Computed values

We ran r2SCAN on a (001) slab of Sc₃Zr₂Co₂ (space group C2/m, monoclinic) (film thickness 14.9 Å) and found that its surface energy σ is 1.54 J/m2.

When a (112̄0) slab of MgZn₄S₄Te (space group R3m, rhombohedral) (film thickness 7.9 Å) is calculated with HSE06, the CBM depth below vacuum is 3.10 eV.

We ran HSE06 on the (100) surface of V8N (space group P42/mnm) (17.2 Å film) and found that its WF is 4.84 eV.

We ran HSE06 on Ba₂PdGe (space group R3m, rhombohedral) (remark: doubtful: it includes the strain energy of another functional's geometry) and found that its heat of formation is -0.70 eV atom⁻¹.

When substitutional antimony on the selenium site (site 1 of 2) in a sheet of Zr₃S₂Se₄ (1 in every 12 substituted) is calculated with vdW-DF-cx (remark: doubtful), the ΔE_sub is 2.54 eV.

When substitutional magnesium on the platinum site in PtS (space group P4₂/mmc, tetragonal) (Mg doping level: 12.5%) is calculated with HSE06, the computed largest gap near EF is 1.402 eV and the computed occupied-unoccupied gap is 1.402 eV. In the lab, undoped PtS (P42/mmc) shows an optical gap of 0.8 eV (298 K).

We ran PBEsol on SnSb3 (space group R-3m) and found that its cell volume per atom is 29.0 Å3/atom.

We ran HSE06 on a neutral arsenic-on-tellurium antisite defect in Cu₃AsTe₄ (space group I4̄2m, tetragonal) (32-site supercell, all Δμ = 0 relative to the elemental phases) (remark: doubtful: it includes the strain energy of another functional's geometry) and found that its energy of formation is 0.71 eV.

We ran PBEsol+DMFT on Nb substituting for Sn in IrSn2 (space group Fm-3m) (1 in 16) and found that its largest persistent d-electron local moment in the paramagnet is 0.064 μB and its maximum short-time (τ = 0) d-shell moment is 1.708 μB.

We ran r2SCAN on a (112̄0) slab of Hf₂Ta₂CN₃ (space group P3̄m1, trigonal) (film thickness 7.7 Å) and found that its WF is 4.24 eV.

We ran PET-MAD-S 1.6 (machine-learned potential) on zinc-blende BePo (space group F-43m) and found that its shear modulus (VRH average) is 32.24 GPa, its VRH Young's modulus is 78.88 GPa, its elastic stiffness c11 is 78.12 GPa, its elastic stiffness c12 is 32.23 GPa, its elastic stiffness c44 is 40.49 GPa and its νH is 0.223.

We ran r2SCAN+SOC on a (100) slab of CaMg₅Ga₂ (space group Immm, orthorhombic) (film thickness 10.1 Å) (remark: doubtful: it includes the strain energy of another functional's geometry) and found that its surface energy σ is 0.82 J/m2.